crystal; symmetry; case; theory; remark; result
SrGe4O9; P321; (10-10) surface; r²SCAN; a learned potential puts a cut that couldn't be used 0.25 J/m² lower; "semilocal electron affinity 4.27 eV; semilocal ionisation energy 8.33 eV"
tetragonal AlCoMn; I4mm; -; r²SCAN; -; "largest atomic moment 3.54 μB; magnetisation 1.51 T; size of the spin polarisation at Fermi level 100 %; lead of parallel spins over the best other order 51 meV per magnetic atom"